Compound & Case & Method & Remark & Result \\
\hline
regular La–O bond near the interface between amorphous HfO2 and amorphous La2O3 on top of it & 0.9 Å into the amorphous HfO2 from interface 1, total charge 0, reaction: La-O + H2 → La-H + H-O & DFT-r2SCAN & one path at one site in one model; the H2 is bound to the site; only H's modes are counted, with one too many at the saddle; not checked against measurements & ZPE correction to the forward barrier (H) -0.022 eV; zero-point energy contribution to the forward reaction barrier for deuterium -0.016 eV; zero-point vibrational energy correction to the reverse activation barrier, ordinary hydrogen (¹H) -0.076 eV; zero-point correction to the reverse barrier with deuterium -0.054 eV; reaction-energy shift from zero-point motion for ¹H 0.054 eV; zero-point energy correction to the reaction energy, with deuterium 0.038 eV \\
a regular Ga-O bond near the interface of Al2O3 on In0.5Ga0.5As(110) & 0.0 Å into the amorphous Al2O3 from interface 1, the upper (110) face of In0.5Ga0.5As against Al2O3, total charge 0, reaction: Ga-O + H2 → Ga-H + H-O & DFT-r2SCAN & one path at one site in one model; only H's modes are counted; not checked against measurements & ZPE correction to the forward barrier (H) 0.000 eV; zero-point energy contribution to the forward reaction barrier for deuterium 0.000 eV; zero-point vibrational energy correction to the reverse activation barrier, ordinary hydrogen (¹H) -0.128 eV; zero-point correction to the reverse barrier with deuterium -0.091 eV; reaction-energy shift from zero-point motion for ¹H 0.128 eV; zero-point energy correction to the reaction energy, with deuterium 0.091 eV \\
an O vacancy near the interface of amorphous Al2O3 on amorphous SiO2 & 2.6 Å into the amorphous Al2O3 from interface 1, total charge +2, reaction: H in the O vacancy + H on a nearby anion → the vacancy + H2 & DFT-r2SCAN & one path at one site in one model; the H2 is bound to the site; only H's modes are counted, with one too many at the saddle; not checked against measurements & ZPE correction to the forward barrier (H) -0.080 eV; zero-point energy contribution to the forward reaction barrier for deuterium -0.057 eV; zero-point vibrational energy correction to the reverse activation barrier, ordinary hydrogen (¹H) -0.018 eV; zero-point correction to the reverse barrier with deuterium -0.012 eV; reaction-energy shift from zero-point motion for ¹H -0.063 eV; zero-point energy correction to the reaction energy, with deuterium -0.044 eV \\
normal As-As bond close to the interface between Al2O3 and the As-terminated GaAs(001) surface & 1.0 Å into the GaAs from interface 1, the upper As-terminated (001) face of GaAs against Al2O3, total charge 0, reaction: As-As + NH3 → As-NH2 + H-As & DFT-r2SCAN & one path at one site in one model; the products have a lower arrangement; only H's modes are counted, with one too many at the saddle; not checked against measurements & ZPE correction to the forward barrier (H) -0.124 eV; zero-point energy contribution to the forward reaction barrier for deuterium -0.088 eV; zero-point vibrational energy correction to the reverse activation barrier, ordinary hydrogen (¹H) 0.000 eV; zero-point correction to the reverse barrier with deuterium 0.000 eV; reaction-energy shift from zero-point motion for ¹H -0.124 eV; zero-point energy correction to the reaction energy, with deuterium -0.088 eV \\
near-interface V_O, SiO2 on the polar faces of Al0.25Ga0.75N & 3.0 Å into the amorphous SiO2 from interface 1, the metal face, (0001), of Al0.25Ga0.75N against SiO2, total charge +1, reaction: Si-H-Si → Si-Si + H on a nearby anion & DFT-r2SCAN & one path at one site in one model; only H's modes are counted; not checked against measurements & ZPE correction to the forward barrier (H) -0.084 eV; zero-point energy contribution to the forward reaction barrier for deuterium -0.060 eV; zero-point vibrational energy correction to the reverse activation barrier, ordinary hydrogen (¹H) -0.166 eV; zero-point correction to the reverse barrier with deuterium -0.117 eV; reaction-energy shift from zero-point motion for ¹H 0.081 eV; zero-point energy correction to the reaction energy, with deuterium 0.058 eV \\
vacant O site near the interface of SiO2 on the (001) surface of Si0.75Ge0.25 strained to Si & 5.7 Å into the amorphous SiO2 from interface 1, total charge +1, reaction: Si-H-Si → Si-Si + H on a nearby anion & DFT-r2SCAN & one path at one site in one model; the products have a lower arrangement; only H's modes are counted; not checked against measurements & ZPE correction to the forward barrier (H) -0.057 eV; zero-point energy contribution to the forward reaction barrier for deuterium -0.040 eV; zero-point vibrational energy correction to the reverse activation barrier, ordinary hydrogen (¹H) -0.154 eV; zero-point correction to the reverse barrier with deuterium -0.109 eV; reaction-energy shift from zero-point motion for ¹H 0.097 eV; zero-point energy correction to the reaction energy, with deuterium 0.069 eV \\
O vacancy near the interface of orthorhombic Hf0.5Zr0.5O2(100) on amorphous Al2O3 & 0.1 Å into the orthorhombic Hf0.5Zr0.5O2 from interface 2, total charge +1, reaction: H in the O vacancy → the vacancy + H on a nearby anion & DFT-r2SCAN & one path at one site in one model; the reactants have a lower arrangement; the products have a lower arrangement; only H's modes are counted, with one too many at the saddle; not checked against measurements & ZPE correction to the forward barrier (H) -0.022 eV; zero-point energy contribution to the forward reaction barrier for deuterium -0.016 eV; zero-point vibrational energy correction to the reverse activation barrier, ordinary hydrogen (¹H) -0.124 eV; zero-point correction to the reverse barrier with deuterium -0.088 eV; reaction-energy shift from zero-point motion for ¹H 0.101 eV; zero-point energy correction to the reaction energy, with deuterium 0.072 eV \\
germanium dangling bond with two Si back-bonds and one Ge back-bond near the SiO2/Si0.5Ge0.5(001) interface, Si0.5Ge0.5 relaxed & 0.5 Å into the Si0.5Ge0.5 from interface 2, total charge 0, reaction: Ge• + HF → Ge-F + H & DFT-r2SCAN & one path at one site in one model; the released atom ends up bonded, not free; only H's modes are counted; not checked against measurements & ZPE correction to the forward barrier (H) -0.173 eV; zero-point energy contribution to the forward reaction barrier for deuterium -0.123 eV; zero-point vibrational energy correction to the reverse activation barrier, ordinary hydrogen (¹H) -0.098 eV; zero-point correction to the reverse barrier with deuterium -0.070 eV; reaction-energy shift from zero-point motion for ¹H -0.075 eV; zero-point energy correction to the reaction energy, with deuterium -0.053 eV \\
the reaction SiI3* → SiI2* + I* on Co/Si-terminated CoSi(100) precovered with 7.7 O per nm² & 1.17 nm² cell & rev-vdW-DF2 & the layer has a lower arrangement that the search missed; the saddle has no imaginary mode on a rigid slab; the surface itself rearranges; counts from the reactant's rearranged layer & zero-point energy correction to the forward activation energy -0.01 eV \\
regular Zr-O bond near the interface of orthorhombic Hf0.5Zr0.5O2(100) on amorphous SiO2 & 0.6 Å into the orthorhombic Hf0.5Zr0.5O2 from interface 1, total charge 0, reaction: Zr-O + H2O → Zr-OH + H-O & DFT-r2SCAN & one path at one site in one model; a route with other bond changes is lower; only H's modes are counted, with one too many at the saddle; not checked against measurements & ZPE correction to the forward barrier (H) -0.123 eV; zero-point energy contribution to the forward reaction barrier for deuterium -0.087 eV; zero-point vibrational energy correction to the reverse activation barrier, ordinary hydrogen (¹H) -0.097 eV; zero-point correction to the reverse barrier with deuterium -0.069 eV; reaction-energy shift from zero-point motion for ¹H -0.025 eV; zero-point energy correction to the reaction energy, with deuterium -0.018 eV \\
near-interface Si dangling bond backed by three Si, HfSiO4 on Si(001) & 0.6 Å into the Si from interface 1, the upper (001) face of Si against HfSiO4, total charge 0, reaction: among the atoms of Si• + HCl, a step that breaks Cl-H and forms Si-H & DFT-r2SCAN & one path at one site in one model; a more direct path may be much lower; only H's modes are counted; not checked against measurements & ZPE correction to the forward barrier (H) -0.076 eV; zero-point energy contribution to the forward reaction barrier for deuterium -0.054 eV; zero-point vibrational energy correction to the reverse activation barrier, ordinary hydrogen (¹H) -0.106 eV; zero-point correction to the reverse barrier with deuterium -0.075 eV; reaction-energy shift from zero-point motion for ¹H 0.030 eV; zero-point energy correction to the reaction energy, with deuterium 0.021 eV \\
a Si dangling bond (backed by two Si and one O) near the interface of SiO2 on Si(001) (model 3) & 0.7 Å into the Si from interface 2, total charge -1, reaction: Si-H → bare Si + H in a nearby bond & DFT-r2SCAN & one path at one site in one model; more than one step, with one saddle converged; the products have a lower arrangement; only H's modes are counted, with one too many at the saddle; the same calculation in HSE06 missed its lab check & ZPE correction to the forward barrier (H) -0.018 eV; zero-point energy contribution to the forward reaction barrier for deuterium -0.013 eV; zero-point vibrational energy correction to the reverse activation barrier, ordinary hydrogen (¹H) -0.005 eV; zero-point correction to the reverse barrier with deuterium -0.003 eV; reaction-energy shift from zero-point motion for ¹H -0.013 eV; zero-point energy correction to the reaction energy, with deuterium -0.010 eV \\
N dangling bond bonded to three Ga in the Si$_3$N$_4$/GaN(1$\bar{1}$00) interfacial region & 0.8 Å into the GaN from interface 1, total charge 0, reaction: N• + H2 → N-H + H & DFT-r2SCAN & one path at one site in one model; a doubtful saddle; an end point may not be fully relaxed; no saddle lies above both ends; only H's modes are counted; not checked against measurements & ZPE correction to the forward barrier (H) 0.000 eV; zero-point energy contribution to the forward reaction barrier for deuterium 0.000 eV; zero-point vibrational energy correction to the reverse activation barrier, ordinary hydrogen (¹H) -0.017 eV; zero-point correction to the reverse barrier with deuterium -0.012 eV; reaction-energy shift from zero-point motion for ¹H 0.017 eV; zero-point energy correction to the reaction energy, with deuterium 0.012 eV \\
an O vacancy near the interface of amorphous Al2O3 on β-Ga2O3(-201) & 1.0 Å into the amorphous Al2O3 from interface 2, total charge 0, reaction: the O vacancy + H2 → 2 H on its cations & DFT-r2SCAN & one path at one site in one model; only H's modes are counted, with one too many at the saddle; not checked against measurements & ZPE correction to the forward barrier (H) -0.083 eV; zero-point energy contribution to the forward reaction barrier for deuterium -0.059 eV; zero-point vibrational energy correction to the reverse activation barrier, ordinary hydrogen (¹H) -0.081 eV; zero-point correction to the reverse barrier with deuterium -0.058 eV; reaction-energy shift from zero-point motion for ¹H -0.002 eV; zero-point energy correction to the reaction energy, with deuterium -0.001 eV \\
near-interface Si dangling bond backed by three Si, HfO2 on Si(001) & 0.7 Å into the Si from interface 2, the lower (001) face of Si against HfO2, total charge -1, reaction: Si-H → H in one of that atom's back bonds & DFT-r2SCAN & one path at one site in one model; a carrier stays in the bands, so the reacting atoms have another charge; only H's modes are counted; the same calculation in HSE06 missed its lab check & ZPE correction to the forward barrier (H) -0.034 eV; zero-point energy contribution to the forward reaction barrier for deuterium -0.024 eV; zero-point vibrational energy correction to the reverse activation barrier, ordinary hydrogen (¹H) -0.035 eV; zero-point correction to the reverse barrier with deuterium -0.025 eV; reaction-energy shift from zero-point motion for ¹H 0.001 eV; zero-point energy correction to the reaction energy, with deuterium 0.001 eV \\